First-principles data

* K₄BiH (potassium bismuth hydride) [Cmcm]: r2SCAN+rVV10 calculated band gap Eg 1.2 eV
* Pt2InTe3 [P-3m1]: HSE06 calculated band gap Eg 0.0 eV